[r²SCAN on HSE06 geometries] polar orthorhombic hafnium dioxide in Pca21, F–Si complex (FO–SiHf), charge 0, spin 1/2, on the O site with 3 Hf at a mean 2.10 Å, about C1 symmetry, nucleus: O with 1 Si at 1.72 Å and 3 Hf at 2.27 to 2.33 Å, 1.72 Å from the atom with the most spin (remark: this charge is never the stable one; the electron may be partly the host's own; in a test radical the isotropic part was over 25% off the all-electron value): ¹⁷O Fermi contact term = -59.1 MHz, anisotropic ¹⁷O hyperfine coupling constant b (A∥ = a + 2b) = -7.84 MHz
[HSE06 hybrid DFT] hafnon (hafnium orthosilicate), O-vacancy-assisted migration of O-site C, path: the lowest for long-range travel along one line, charge -2 (remark: not checked against measurements): migration energy = 3.95 eV
[r²SCAN+rVV10] β-Si3N4(0001) with 6.0 NH and 6.0 Si-H per nm², etch step (*N)2(*NH)SiH + HF(g) → (*N)2SiHF···*NH2 (HF adding across the Si-N back bond (to *NH)), simulation box with 1.50 nm² in-plane area: r(Si–F) (newly formed bond, product) = 1.68 Å, r(N–H) (newly formed bond, product) = 1.02 Å
[ωB97X-D3(BJ)] gas-phase InF3···BBr3 adduct formed prior to ligand exchange to InBrF2 and BBr2F, multiplicity = 1: relative entropy at 298 K and 1 bar (vs. separated reactants) = -141.1 J/(mol K), sum of Hirshfeld atomic charges Σq over the fragment from reactant 1 = -0.34 e
[HSE06 on r²SCAN geometries] glassy Ga2O3, Ga atom (bonded to 4 O; 3.67 Å from the defect) at an O vacancy holding one H (charge -1; as H on metal; the missing O was bonded to 3 Ga; nearest metals Ga at 1.5 Å, Ga at 1.8 Å, Ga at 2.2 Å, Ga at 3.3 Å and Ga at 3.4 Å) (remark: such values missed their lab check; a learned potential made the glass; metals trap two of the electrons): ⁷¹Ga quadrupolar coupling constant C_Q = -13.9 MHz
[TASK] O vacancy with 2 N in place of 2 O beside it near the interface of amorphous HfO2 on monolayer WS2, 1.1 Å deep in a-HfO2, measured from interface 1 (remark: one site in one model; a metastable level in HSE06; includes a wider rearrangement of the stack; the same calculation in HSE06 missed its lab check): trap level E_t(+1/0) measured from E_V of the WS2 monolayer = 0.20 eV
[r²SCAN with HSE06 band edges + a polaron self-interaction correction] ScAl7N8 in Cm, Se on N's site, an ordered alloy, on the 2a site with 4 Al neighbours at a mean 1.94 Å, in the growth that favours it most, with chemical potentials relative to the elements of -2.47 eV for Se and -3.05 eV for N (remark: the host itself is unstable; the chemical potentials are unsure; not converged with the cell's size; not checked against measurements): ΔE_f(q = 0) with the Fermi energy at the VBM = 3.97 eV
[r²SCAN+rVV10] amorphous SiOCN with 11% H (modelled as Si40O40N18C10H14), reaction Si-C + H2S → Si-SH + H-C of one molecule with one Si-C bond, at one 1.88 Å bond picked as typical, with the attacked Si bonded to 2 O, 1 N and 1 C, and the leaving C to 4 Si at angles of 105°, 111° and 122° to the bond, in the product (remark: the glass is a bond-switching model): net Bader charge of the silicon atom under attack = 3.04 e, leaving C Bader charge = -2.13 e, Bader charge of the molecule-derived S = -0.61 e, QTAIM charge of the transferred H atom = 0.07 e
[PBEsol ΔSCF on r²SCAN+rVV10 geometries] TiSi2(001) (Strukturbericht C54, clean surface), Si atom (bonded to 2 Si and 2 Ti of the surface) of reacted SiCl2 (split into Si (on Si and Ti) and 2 × Cl (on Ti)), surface concentration Γ = 0.64 nm⁻² (remark: not checked against measurements; the thin slab distorts; the surface is metastable, as it has a lower form; other products may be lower): shift in Si 2p3/2 core ionisation energy (binding energy plus adsorbate-free surface work function) relative to silicon attached to 2 Cl in SiCl2 gas = -6.86 eV
[r2SCAN meta-GGA] polar orthorhombic (Pca21) Hf0.5Zr0.5O2 with K on 6.25% of the cation sites and compensating vacancies on 4.69% of the O sites, stress-free, one quasi-random Hf15Zr15K2O61 cell (remark: not checked against measurements; a more distorted form of the stress-free polar phase is lower): polycrystalline bulk modulus in the Hill approximation = 187 GPa, shear modulus G (VRH) = 93 GPa
[HSE06 (partly with r²SCAN force constants) + T-matrix and Boltzmann transport] alpha-Al2O3 in R-3c, As on O's site, neutral, 1 unpaired electron, 1e20 defects/cm³, averaged over directions (remark: the same calculation in r2SCAN missed its lab check; leaves out scattering by the defect's spin or reorientation): κ_ph at room temperature for a 20 nm phonon-boundary scattering length = 9.78 W/(m K), κ_ph at room temperature for a 100 nm phonon-boundary scattering length = 14.4 W/(m K), κ_ph at room temperature for a 1000 nm phonon-boundary scattering length = 20.4 W/(m K)
[HSE06 hybrid DFT] Ge•(Si₂Ge) dangling bond near the relaxed Si0.5Ge0.5(001)/SiO2 boundary, 0.9 Å into the Si0.5Ge0.5 from interface 1, total charge 0, reaction: Ge• + HCl → Ge-Cl + H (remark: one path at one site in one model; the released atom ends up bonded, not free; an end point may not be fully relaxed; the path dips below its end; the products have a lower arrangement; not checked against measurements): formation energy of the final state from the neutral dangling bond and gas-phase HCl = 0.76 eV